crystal  space group  system  theory  remark  ²⁹Si a_iso [MHz]  axial spin-dipolar term b of the ²⁹Si A-tensor (A∥ = a_iso + 2b) [MHz]
Si  -  Ta_{i}, charge +1, spin 1, about C3v symmetry, nucleus: Si with 4 Si at 2.33 to 2.36 Å, 4.82 Å from the atom with the most spin, mean of 3 alike  PBEsol on HSE06 geometries  the ground state is unsure; sensitive to the k-mesh; the isotropic part lacks core polarization  -9.15  -1.32
Si2N2O  Cmc21  vacancy of O next to interstitial H, charge -2, spin 1/2, about C1 symmetry, nucleus: Si with 3 N at 1.79 to 1.83 Å and 1 Si at 2.29 Å, 2.29 Å from the atom with the most spin  DFT-HSE06  the isotropic part lacks core polarization  -120  -19.5
quartz (SiO2)  P3_221  Al_{Si}–Cu_{i} complex, charge -1, spin 1/2, about C2 symmetry, nucleus: Si with 4 O at 1.65 to 1.72 Å and 1 Cu at 2.30 Å, 2.3 Å from the atom with the most spin  PBEsol on HSE06 geometries  this charge is never the stable one; the isotropic part lacks core polarization  -261  -16.9
4H-SiC  -  As_{Si}–V_{C} complex, 4H polytype, charge +2, spin 1/2, on the hexagonal site of C and the hexagonal site of Si, about C3v symmetry, nucleus: Si with 3 C at 1.84 to 1.85 Å, 3.18 Å from the atom with the most spin, mean of 3 alike  DD-PBE0 on HSE06 geometries  the isotropic part lacks core polarization  -44.9  -11.9